Calculated properties

compound & space group & method & shear modulus μ [GPa] & Young's modulus (Y) [GPa] & lateral contraction ratio ν & mass per unit volume [g/cm³] & inverse volume compressibility [GPa] & elastic anisotropy index Aᵁ & experiment \\
\hline
cubic ordered GaSb0.25As0.75 & P-43m & r²SCAN+rVV10 & 43.4 & 108 & 0.24 & 5.42 & 68.7 & 0.43 & - \\
rhombohedral Gd3Ag2Al7 & R-3m & r2SCAN & 61.7 & 150 & 0.22 & 6.19 & 89.2 & 0.03 & - \\
tetragonal BaRhIrSi2 & I-4m2 & r2SCAN & 57.0 & 138 & 0.21 & 7.88 & 67.7 & 1.4 & - \\
tetragonal TiNi4P2 & P42/mnm & r2SCAN & 78.3 & 209 & 0.33 & 7.09 & 208 & 0.19 & - \\
monoclinic Au2GeP2 & C2/m & r2SCAN & 21.5 & 59.8 & 0.39 & 9.05 & 91.1 & 7.2 & - \\
hexagonal CaMoN2 & P63/mmc & r2SCAN & 162 & 395 & 0.22 & 6.07 & 235 & 0.09 & - \\
orthorhombic BaRhSb2 & Cmcm & r²SCAN+rVV10 & 31.6 & 82.4 & 0.30 & 7.44 & 68.9 & 0.10 & - \\
tetragonal RhPd2Cu9 & P4/mmm & r2SCAN & 50.4 & 138 & 0.37 & 9.98 & 175 & 1.9 & - \\
monoclinic Ca8Ga2Ge & C2/m & r2SCAN & 17.8 & 44.0 & 0.23 & 2.64 & 26.2 & 1.5 & - \\
monoclinic KMo5O13 & P21 & r²SCAN+U & 54.8 & 142 & 0.30 & 4.79 & 116 & 0.91 & - \\
rhombohedral Ba3S2 & R-3m & r²SCAN+rVV10 & 5.6 & 15.6 & 0.40 & 3.96 & 25.5 & 29 & - \\
monoclinic Ba5B4O10F2 & C2/c & r2SCAN & 25.9 & 69.0 & 0.33 & 4.87 & 67.3 & 0.29 & - \\
monoclinic Nb3O5 & Cc & r2SCAN & 75.4 & 196 & 0.30 & 6.28 & 165 & 0.66 & - \\
cubic ScNbCo4 & F-43m & r2SCAN & 68.7 & 182 & 0.32 & 7.82 & 171 & 0.35 & - \\
tetragonal LaZrCo & P4/nmm & r2SCAN & 27.5 & 74.4 & 0.35 & 7.20 & 82.7 & 0.41 & - \\
monoclinic Ca2YAgTe4 & P2/m & r²SCAN+rVV10 & 24.0 & 61.8 & 0.29 & 5.39 & 48.2 & 0.47 & - \\
Sr3Pd2Au2Ge4 & Immm & r2SCAN & 28.4 & 75.3 & 0.33 & 7.70 & 70.5 & 0.26 & - \\
tetragonal Sc3TaPd12 & P4/mmm & r2SCAN & 81.2 & 211 & 0.30 & 10.6 & 173 & 0.35 & - \\
rhombohedral K3TaTeSe3 & R3m & r²SCAN+rVV10 & 8.2 & 21.3 & 0.31 & 4.15 & 18.4 & 1.6 & - \\
orthorhombic IrPd2Al4 & Cmmm & r2SCAN & 80.6 & 208 & 0.29 & 7.99 & 164 & 0.20 & - \\
orthorhombic Eu3O4Br & Cmcm & r2SCAN & 34.7 & 93.0 & 0.34 & 6.79 & 97.1 & 1.5 & Eu3O4Br (orthorhombic): density 6.8 g/cm³ \\
tetragonal K2CuBr4 & P4/mmm & r²SCAN+rVV10 & 8.4 & 20.9 & 0.25 & 3.34 & 13.9 & 0.37 & - \\
monoclinic BiAlS2 & C2/c & r2SCAN & 26.9 & 72.2 & 0.34 & 5.66 & 75.6 & 8.2 & - \\
hexagonal MgTi5Ga3 & P63/mcm & r2SCAN & 74.1 & 183 & 0.23 & 5.38 & 115 & 0.16 & - \\